Calculated properties

Compound, Case, Theory, Remark, Result
180° domain wall on the (010) plane of Pca2_1 HfO2, with the tetragonal pattern kept and the polar layers shifted by half a cell, r2SCAN meta-GGA, not checked against measurements, "domain wall formation energy per unit area 377.2 mJ/m²; barrier for the whole wall to move one step, with oxygen staying in its cation tetrahedron 50.0 mJ/m²; ΔP across the domain wall with O confined to its cation tetrahedron 104.2 μC/cm²"
180° domain wall on the (010) plane of Pca2_1 ZrO2, "with the tetragonal pattern reversed and the polar layers in register, which is locally Pbca, strained across the polar axis by 0% along a and -1.5% along b", r2SCAN meta-GGA, not checked against measurements, "domain wall formation energy per unit area -29.4 mJ/m²; E_b for moving the whole wall by one step via oxygen crossing the cation plane 166.9 mJ/m²; ΔP across the wall, with O crossing the cation plane 133.5 μC/cm²"
180° polarization domain wall on (21-30) in wurtzite-structure SiC, "array of kinks spaced 2.5 cells apart on an IDB*, wall moves as the kinks move", r2SCAN meta-GGA, not checked against measurements, "domain wall formation energy per unit area 522.4 mJ/m²; energy barrier for domain-wall motion by one step, per unit area 383.4 mJ/m²; ΔP across the domain wall 381.9 μC/cm²"
180° polarization domain wall on (11-20) in wurtzite-structure AlP, armchair inversion domain boundary, r2SCAN meta-GGA, not checked against measurements, "domain wall formation energy per unit area 237.2 mJ/m²; energy barrier for domain-wall motion by one step, per unit area 251.9 mJ/m²; ΔP across the domain wall 183.9 μC/cm²"
180° polarization domain wall on (11-20) in wurtzite-structure Al0.958Sc0.042N, "{11-20} inversion domain boundary, 240 sites, one random draw of the alloy disorder", r2SCAN on r2SCAN+rVV10 geometries, not checked against measurements, domain wall formation energy per unit area 269 mJ/m²; average domain wall migration barrier per unit area for a one-step advance of a flat wall 294 mJ/m²
the 180° domain wall on (100) in tetragonal Pb0.833Ca0.167TiO3, one random arrangement of 180 sites, r2SCAN+rVV10, not checked against measurements, domain wall formation energy per unit area 237 mJ/m²; average domain wall migration barrier per unit area for a one-step advance of a flat wall 176 mJ/m²
the 180° domain wall on (10-10) in wurtzite ZnS, "the zigzag inversion boundary IDB*, at -2% biaxial strain across the polar axis", HSE06 on r2SCAN+rVV10 geometries, not checked against measurements, "domain wall formation energy per unit area 159.9 mJ/m²; energy barrier for domain-wall motion by one step, per unit area 272.9 mJ/m²"
the 180° domain wall on (21-30) in wurtzite CdS, "an IDB* with a kink every 2½ cells, whose step moves those kinks, at -3% biaxial strain across the polar axis", HSE06 on r2SCAN+rVV10 geometries, not checked against measurements, "domain wall formation energy per unit area 130.1 mJ/m²; energy barrier for domain-wall motion by one step, per unit area 82.8 mJ/m²"
180° domain wall on the (010) plane of Pca2_1 Hf0.821Ti0.179O2, "tetragonal mode changing sign across the wall, no offset between polar layers, locally Pbca, one random occupation of a 168-site cell", r2SCAN+rVV10, not checked against measurements, "domain wall formation energy per unit area -13 mJ/m²; mean barrier for the wall to move one step, held flat (with oxygen crossing the cation plane) 223 mJ/m²"
180° polarization domain wall on (11-20) in wurtzite-structure GaP, "armchair inversion domain wall, biaxial strain of +3% normal to the polar axis", r2SCAN+rVV10, not checked against measurements, "domain wall formation energy per unit area 248.8 mJ/m²; energy barrier for domain-wall motion by one step, per unit area 262.5 mJ/m²; field needed to eliminate the energy barrier to moving the whole wall at 0 K 29 MV/cm; ΔP across the domain wall 179.7 μC/cm²"
180° polarization domain wall on (11-20) in wurtzite-structure GaN, "armchair inversion domain wall, biaxial strain of -2% normal to the polar axis", LDA on r2SCAN+rVV10 geometries, not checked against measurements, "domain wall formation energy per unit area 459 mJ/m²; energy barrier for domain-wall motion by one step, per unit area 382.9 mJ/m²"
180° domain wall on the (010) plane of Pca2_1 Hf0.250Zr0.750O2, "tetragonal mode changing sign across the wall, no offset between polar layers, locally Pbca, one random occupation of a 168-site cell", r2SCAN on r2SCAN+rVV10 geometries, not checked against measurements, "domain wall formation energy per unit area -16 mJ/m²; mean barrier for the wall to move one step, held flat (with oxygen crossing the cation plane) 229 mJ/m²"
the 180° domain wall on (010) in polar orthorhombic (Pca21) Hf0.5Zr0.5O2, "with the tetragonal pattern reversed and the polar layers in register, which is locally Pbca, cations ordered in planes that alternate along c, at -3% biaxial strain across the polar axis", r2SCAN+rVV10, not checked against measurements, "domain wall formation energy per unit area -90.6 mJ/m²; E_b for moving the whole wall by one step via oxygen crossing the cation plane 163.9 mJ/m²; field that removes the barrier for the whole wall to move at 0 K (with oxygen crossing the cation plane) 12 MV/cm; ΔP across the wall, with O crossing the cation plane 130.0 μC/cm²; dilatation normal to the domain wall -4 pm"
head-to-tail 90° domain wall on (101) in tetragonal PbTiO3, -, r2SCAN meta-GGA, not checked against measurements, "domain wall formation energy per unit area 110.2 mJ/m²; energy barrier for domain-wall motion by one step, per unit area 52.1 mJ/m²; ΔP across the domain wall 177.0 μC/cm²"
180° polarization domain wall on (21-30) in wurtzite-structure Al0.917Y0.083N, "IDB* wall with one kink per 2.5 unit cells, moving by kink propagation, one random alloy configuration with 216 sites", PBEsol on r2SCAN+rVV10 geometries, not checked against measurements, domain wall formation energy per unit area 253 mJ/m²
180° polarization domain wall on (11-20) in wurtzite-structure BN, "armchair inversion domain wall, biaxial strain of -2% normal to the polar axis", DFT (PBEsol), not checked against measurements, "domain wall formation energy per unit area 1033.2 mJ/m²; energy barrier for domain-wall motion by one step, per unit area 994.6 mJ/m²; ΔP across the domain wall 441.7 μC/cm²"
180° polarization domain wall on (10-10) in wurtzite-structure CuBr, "zigzag inversion domain boundary of IDB* type, (0001) biaxial strain of +3%", r2SCAN meta-GGA, not checked against measurements, "domain wall formation energy per unit area 21.7 mJ/m²; energy barrier for domain-wall motion by one step, per unit area 49.5 mJ/m²; ΔP across the domain wall 52.9 μC/cm²"
180° domain wall on (10-10) in R3c LiNbO3, "X-oriented 180° domain wall, biaxially strained by +3% transverse to the polar axis", r2SCAN meta-GGA, not checked against measurements, "domain wall formation energy per unit area 187.3 mJ/m²; energy barrier for domain-wall motion by one step, per unit area 19.4 mJ/m²; ΔP across the domain wall 158.5 μC/cm²"
180° (100) domain wall of tetragonal KNbO3, "-1% biaxial strain, ⊥ P_s", LDA on r2SCAN+rVV10 geometries, not checked against measurements, domain wall formation energy per unit area 17.6 mJ/m²
180° domain wall on the (010) plane of Pca2_1 Hf0.929Y0.036Nb0.036O2, "tetragonal mode changing sign across the wall, no offset between polar layers, locally Pbca, one random occupation of a 168-site cell", PBEsol on r2SCAN+rVV10 geometries, not checked against measurements, domain wall formation energy per unit area -40 mJ/m²
180° polarization domain wall on (31-40) in wurtzite-structure BeO, "stepped IDB* (a kink each 3½ cells), propagating through movement of those kinks, under +4% c-plane biaxial strain", LDA on r2SCAN+rVV10 geometries, not checked against measurements, "domain wall formation energy per unit area 226.5 mJ/m²; energy barrier for domain-wall motion by one step, per unit area 118.1 mJ/m²"
180° polarization domain wall on (21-30) in wurtzite-structure AgI, "stepped IDB* (a kink each 2½ cells), propagating through movement of those kinks, under +3% c-plane biaxial strain", DFT (PBEsol), not checked against measurements, "domain wall formation energy per unit area 33.8 mJ/m²; energy barrier for domain-wall motion by one step, per unit area 19.8 mJ/m²; ΔP across the domain wall 39.2 μC/cm²"
180° polarization domain wall on (11-20) in wurtzite-structure ZnO, "armchair inversion domain wall, biaxial strain of +5% normal to the polar axis", HSE06 on r2SCAN+rVV10 geometries, not checked against measurements, "domain wall formation energy per unit area 119.7 mJ/m²; energy barrier for domain-wall motion by one step, per unit area 57.9 mJ/m²"
the 180° domain wall on (10-10) in wurtzite Al0.667Gd0.333N, "the zigzag inversion boundary IDB*, one random arrangement of 216 sites", r2SCAN+rVV10, not checked against measurements; the walls aren't all flat, domain wall formation energy per unit area 108 mJ/m²; average domain wall migration barrier per unit area for a one-step advance of a flat wall 380 mJ/m²
180° polarization domain wall on (11-20) in wurtzite-structure Zn0.750Mg0.250O, "{11-20} inversion domain boundary, 240 sites, one random draw of the alloy disorder", r2SCAN+rVV10, not checked against measurements, domain wall formation energy per unit area 199 mJ/m²; average domain wall migration barrier per unit area for a one-step advance of a flat wall 120 mJ/m²
180° polarization domain wall on (11-20) in wurtzite-structure MgS, armchair inversion domain boundary, HSE06 on r2SCAN+rVV10 geometries, not checked against measurements, "domain wall formation energy per unit area 89.4 mJ/m²; energy barrier for domain-wall motion by one step, per unit area 101.6 mJ/m²"
180° polarization domain wall on (11-20) in wurtzite-structure MgTe, "armchair inversion domain wall, biaxial strain of -3% normal to the polar axis", r2SCAN+rVV10, not checked against measurements, "domain wall formation energy per unit area 111.6 mJ/m²; energy barrier for domain-wall motion by one step, per unit area 108.5 mJ/m²; field needed to eliminate the energy barrier to moving the whole wall at 0 K 25 MV/cm; ΔP across the domain wall 96.2 μC/cm²"
180° domain wall on the (010) plane of Pca2_1 Hf0.500Zr0.500O2, "tetragonal mode changing sign across the wall, no offset between polar layers, locally Pbca, one random occupation of a 168-site cell", HSE06 on r2SCAN+rVV10 geometries, not checked against measurements, "domain wall formation energy per unit area -3 mJ/m²; mean barrier for the wall to move one step, held flat (with oxygen staying in its cation tetrahedron) 523 mJ/m²"
the 180° domain wall on (11-20) in wurtzite CuI, the armchair inversion boundary, r2SCAN+rVV10, not checked against measurements; a lower form on the path isn't counted, "domain wall formation energy per unit area 17.6 mJ/m²; energy barrier for domain-wall motion by one step, per unit area 61.0 mJ/m²; field needed to eliminate the energy barrier to moving the whole wall at 0 K 26 MV/cm"
180° polarization domain wall on (11-20) in wurtzite-structure Zn0.917Be0.083O, "{11-20} inversion domain boundary, 240 sites, one random draw of the alloy disorder", LDA on r2SCAN+rVV10 geometries, not checked against measurements, domain wall formation energy per unit area 225 mJ/m²; average domain wall migration barrier per unit area for a one-step advance of a flat wall 153 mJ/m²
180° domain wall on the (010) plane of Pca2_1 Hf0.750Ti0.250O2, "continuous tetragonal order, polar layers lined up across the wall, single disorder realization, 216 sites", HSE06 on r2SCAN+rVV10 geometries, not checked against measurements, "domain wall formation energy per unit area 419 mJ/m²; mean barrier for the wall to move one step, held flat (with oxygen staying in its cation tetrahedron) 238 mJ/m²"
the 180° domain wall on (11-20) in wurtzite Ga0.625Sc0.375N, "the armchair inversion boundary, one random arrangement of 240 sites", r2SCAN+rVV10, not checked against measurements, domain wall formation energy per unit area 247 mJ/m²; average domain wall migration barrier per unit area for a one-step advance of a flat wall 155 mJ/m²